{"formula": "1T-Lu2CCl2", "sg": "P-3m1, #164", "xc": "rVV10", "electron band mass [m₀]": 0.41}
{"formula": "CsBiS2", "sg": "R3m, #160", "xc": "PET-MAD-S 1.6 (machine-learned potential)", "minimum optical phonon frequency ω_min at the Γ point (imaginary modes negative) [1/cm]": 36.83}
{"formula": "Na2ScTiO4", "sg": "P2/m, #10", "case": "(001) biaxial strain, ε = +1.6%", "xc": "HSE06", "magnetization M [μ_B/atom]": 0.12}
{"formula": "Mn2FeNi9", "sg": "P-3m1, #164", "xc": "PET-OMat-S (machine-learned potential)", "minimum optical phonon frequency ω_min at the Γ point (imaginary modes negative) [1/cm]": 124.6}